Calculated properties

At the r²SCAN+rVV10 level, CrCu2Se4 (I-42m) (at 600 K) shows a κ_lat of 2.1 W/(m·K), an isotopically pure lattice thermal conductivity of 2.1 W/(m·K), a phonon thermal conductivity for a grain size of 100 nm of 1.6 W/(m·K), a lattice thermal diffusivity α_L of 1.1 mm²/s, an isochoric heat capacity Cv of 1.86 MJ/(m³ K) and a heat-capacity-weighted anharmonic phonon linewidth as a percentage of frequency of 3.6.
At the r²SCAN level, the In(3d) photoemission peak of In4Pt2Y5 (Pbam) (reference: indium, in space group 139) shows a BE relative to E_F of 443.52 eV, a core-electron binding energy shift (ΔCEBE) of -0.38 eV, an initial-state BE shift of -0.34 eV and a final-state contribution to the CLS of -0.04 eV.
According to r²SCAN, OsSbTe (P21/c) has an ε(0) of 26.5.
According to r²SCAN+rVV10 and r²SCAN, Sn4SeS3 (Pm) has a stiffness coefficient c46 of 0.2 GPa.
According to r²SCAN, LaBi2O4I (P4/mmm) has a Δa/a (%) per 1% ΔV/V of 0.18 and a % change in c per 1% change in cell volume of 0.64.
According to r²SCAN, K4IrO4 (C2/m) has a √⟨u_a²⟩ of K at 298 K of 0.138 Å, a b-axis RMS displacement of K at 298 K of 0.127 Å, an rms vibrational amplitude of potassium in the c direction at 298 K of 0.134 Å, a √⟨u_a²⟩ of Ir at 298 K of 0.095 Å, a b-axis RMS displacement of Ir at 298 K of 0.088 Å and an rms vibrational amplitude of iridium in the c direction at 298 K of 0.097 Å.
According to HSE06 + SOC, p-type transport in GeP7 (P21/c) has a Seebeck coefficient at 900 K and a carrier concentration of 1e+18 cm⁻³ of 572 μV/K, a Seebeck coefficient at 900 K and a carrier concentration of 1e+19 cm⁻³ of 393 μV/K, a Seebeck coefficient at 900 K and a carrier concentration of 1e+20 cm⁻³ of 204 μV/K and a Seebeck coefficient at 900 K and a carrier concentration of 1e+21 cm⁻³ of 60 μV/K.
At the r²SCAN level, CuSe7SiY3 (P63) (at 600 K) shows a frequency ω at which the normalized cumulative κ_L reaches 50% of 36 cm-1 and a frequency ω at which the normalized cumulative κ_L reaches 90% of 112 cm-1.